Compound, Symmetry, Functional, Interband part of Im ε(ω) at a photon energy of 3 eV, Interband part of Im ε(ω) at a photon energy of 5 eV
Y5Sn3, No. 193, r2SCAN, 11, 9.4